ordered Hf0.5Zr0.5O2 in Pc, La–H defect pair (La_{Zr}–H_{i}), polar orthorhombic phase, Hf and Zr in alternate (001) planes, charge +1, spin 1/2, about C1 symmetry, nucleus: Zr with 7 O at 2.02 to 2.27 Å, 2.12 Å from the atom with the most spin by r2SCAN on HSE06 geometries (remark: a lower, rearranged state exists) → quadrupole interaction constant eQV_zz/h for zirconium-91 36.8 MHz, N↑ − N↓ in the atom's Voronoi cell -0.012 electrons
RhSi in Pnma, Cl trapped at a vacancy of Si, Cl next to 6 Rh and 2 Si by PBEsol on rescaled r2SCAN geometries (remark: not checked against measurements) → binding energy of interstitial chlorine to the vacancy excluding ZPE (positive for attraction) 5.05 eV, Cl–vacancy binding energy (relative to interstitial Cl, positive for attraction, with r2SCAN ZPE correction) 5.05 eV
Be-doped, O-deficient tetragonal Hf0.5Zr0.5O2 (P42/nmc) with Be on 3.12% of cation sites and compensating vacancies on 1.56% of O sites, on a (111) polar-phase template at +2% epitaxial strain, in its own energetically favored orientation, one Zr16Hf15BeO63 quasirandom configuration by HSE06 on r2SCAN+rVV10 geometries (remark: not checked against measurements; the tetragonal cell is distorted, and is tetragonal only on average) → highest occupied level relative to that of the polar Pca2_1 film, aligned at the anions -0.11 eV, CBM position referenced to the CBM of the polar Pca21 film, using anion alignment 0.08 eV
aqueous conversion of [Mn(C2O4)(OH)(H2O)3]⁻ (octahedral, sextet, ligand bound by 2 carboxyl O) to [Mn(C2O4)(OH)(H2O)2]⁻ (trigonal bipyramidal, sextet, ligand bound by 2 carboxyl O), balanced by liquid water; ligand, in any protonation state: oxalate by ωB97M-V/SMD//B3LYP-D4 with 12 explicit outer waters and a learned potential's vibrations (remark: not checked against measurements; unsure by about 10 kJ/mol) → standard free energy change ΔG° at 25 °C 39.0 kJ mol⁻¹